Simulation summary

| compound | case | functional | remark | result |
|---|---|---|---|---|
| interstitial H in amorphous In-Sn-Zn-O with an In:Sn:Zn atomic ratio of 4:1:1 | Fermi level at the conduction band minimum, against ½H2 | DD-PBE0 | a learned potential made the glass; the activation energy is too high, to judge by measurements on In-Ga-Zn oxides | standard deviation over samples of the lowest formation energy plus long-range migration barrier (charge +1) 0.14 eV |
| elemental silicon-I | gold–bismuth complex (Au(Si)–Bi(Si)), charge +1, spin 3/2, about C3v symmetry, nucleus: Si with 4 Si at 2.34 to 2.36 Å, 6.4 Å from the atom with the most spin, mean of 3 alike | DD-PBE0 on HSE06 geometries | the ground state is unsure | net spin on the atom (in its Voronoi cell) 0.028 electrons |
| hexagonal lanthanum sesquioxide | germanium–vacancy complex (Ge(La)–Va(La)), charge -1, spin 1/2, about C1 symmetry, nucleus: La with 7 O at 2.35 to 2.69 Å, 2.69 Å from the atom with the most spin | r2SCAN on HSE06 geometries | this charge is never the stable one | net spin on the atom (in its Voronoi cell) -0.005 electrons |
| clean Ru(0001) | C atom (bonded to H, 2 C and Hf; one of 6 alike) of intact adsorbed HfCp2Me2, coverage 0.99 per nm² | PBEsol ΔSCF on r2SCAN+rVV10 geometries | not checked against measurements; partly dissociated, with a bond stretched by over 18% | core-level C 1s binding-energy shift (relative to C bonded to H, 2 C and Hf in gaseous HfCp2Me2, after adding the adsorbate-free surface's work function) -0.51 eV |